First-principles data

According to r²SCAN with HSE06's shift, amorphous (ZnO)₀.₇₂₄(Ga₂O₃)₀.₁₄₉(SnO₂)₀.₁₂₆ (remark: a learned potential made the glass) has a refractive index at 633 nm of 2.018.
At the r²SCAN with HSE06's shift level, amorphous SnO₂–In₂O₃ (81 mol% SnO₂, 19 mol% In₂O₃) (remark: a learned potential made the glass) shows a refractive index at 633 nm of 2.096.
According to r²SCAN with HSE06's shift, amorphous In57Ga33Sn10 oxide (remark: a learned potential made the glass) has a refractive index at 633 nm of 2.060.
According to r²SCAN with HSE06's shift, amorphous (ZnO)₀.₄₁(MgO)₀.₃(GeO₂)₀.₁₉(SnO₂)₀.₁ (remark: a learned potential made the glass) has a refractive index at 633 nm of 1.869.
At the r²SCAN with HSE06's shift level, amorphous In57Sn19Zn17Ge7 oxide (remark: a learned potential made the glass) shows a refractive index at 633 nm of 2.091.
At the r²SCAN with HSE06's shift level, amorphous (SiO₂)₀.₇₃₃(P₂O₅)₀.₁₂₂(ZnO)₀.₁₀₅(La₂O₃)₀.₀₄₁ (remark: a learned potential made the glass) shows a refractive index at 633 nm of 1.539.
According to r²SCAN with HSE06's shift, amorphous (SnO₂)₀.₆₀₈(Ga₂O₃)₀.₁₇(MgO)₀.₂₂₂ (remark: a learned potential made the glass) has a refractive index at 633 nm of 1.970.
At the r²SCAN with HSE06's shift level, amorphous Si₆₃N₂₂H₈C₇ (2.537 g/cc) (remark: a learned potential made the glass; this method failed a lab check: refractive index) shows a refractive index at 633 nm of 3.270.
According to r²SCAN with HSE06's shift, amorphous (Ga₂O₃)₀.₄₂₉(SnO₂)₀.₅₇₁ (remark: a learned potential made the glass) has a refractive index at 633 nm of 1.988.
According to r²SCAN with HSE06's shift, amorphous Si₆₄H₃₆ (1.989 g/cc) (remark: a learned potential made the glass; this method failed a lab check: refractive index) has a refractive index at 633 nm of 3.306.
According to r²SCAN with HSE06's shift, amorphous Si78Li16Ti6 oxide (remark: a learned potential made the glass) has a refractive index at 633 nm of 1.553.
According to r²SCAN with HSE06's shift, amorphous Si₇₄N₂₆ (2.458 g/cc) (remark: a learned potential made the glass; this method failed a lab check: refractive index) has a refractive index at 633 nm of 3.591.
At the r²SCAN with HSE06's shift level, amorphous (SnO₂)₀.₆₁(MgO)₀.₁₈(ZnO)₀.₁₄(HfO₂)₀.₀₇ (remark: a learned potential made the glass) shows a refractive index at 633 nm of 2.027.
According to r²SCAN with HSE06's shift, amorphous In₂O₃–SnO₂ (61.3 mol% In₂O₃, 38.7 mol% SnO₂) (remark: a learned potential made the glass) has a refractive index at 633 nm of 2.139.
At the r²SCAN with HSE06's shift level, amorphous B₄₉Si₁₈H₁₇C₁₆ (2.239 g/cc) (remark: a learned potential made the glass; this method failed a lab check: refractive index) shows a refractive index at 633 nm of 3.199.
At the r²SCAN with HSE06's shift level, amorphous (In₂O₃)₀.₇₂₄(SiO₂)₀.₂₇₆ (remark: a learned potential made the glass) shows a refractive index at 633 nm of 2.015.
At the r²SCAN with HSE06's shift level, amorphous Si₃₃H₂₈N₂₈C₁₁ (2.725 g/cc) (remark: a learned potential made the glass; this method failed a lab check: refractive index) shows a refractive index at 633 nm of 2.216.
At the r²SCAN with HSE06's shift level, amorphous In63Ga20Sn17 oxide (remark: a learned potential made the glass) shows a refractive index at 633 nm of 2.088.
According to r²SCAN with HSE06's shift, amorphous Si₃₈H₃₅N₂₇ (2.098 g/cc) (remark: a learned potential made the glass; this method failed a lab check: refractive index) has a refractive index at 633 nm of 2.209.
According to r²SCAN with HSE06's shift, amorphous (ZnO)₀.₆₇₄(ZrO₂)₀.₂₉(Ga₂O₃)₀.₀₃₆ (remark: a learned potential made the glass) has a refractive index at 633 nm of 2.063.
At the r²SCAN with HSE06's shift level, amorphous In69Sn21Zn10 oxide (remark: a learned potential made the glass) shows a refractive index at 633 nm of 2.146.
According to r²SCAN with HSE06's shift, amorphous In42Si30Mg14Zn14 oxide (remark: a learned potential made the glass) has a refractive index at 633 nm of 1.826.
At the r²SCAN with HSE06's shift level, amorphous Sn79Al8Ga8Zn5 oxide (remark: a learned potential made the glass) shows a refractive index at 633 nm of 2.026.
At the r²SCAN with HSE06's shift level, amorphous Ga73Zn27 oxide (remark: a learned potential made the glass) shows a refractive index at 633 nm of 1.893.